First-principles data

Compound; Symmetry; Case; Functional; Remark; Highest zone-center phonon frequency [cm⁻¹]; observed
M'-YTaO4; P2/c, monoclinic; +3% shear strain between [010] and [100]; DFT (PBEsol); without LO-TO splitting; 802; unstrained YTaO4 (M' (modified monoclinic), P2/c): highest zone-centre phonon = 818 cm⁻¹ (powder, Raman-active modes only, Raman spectroscopy)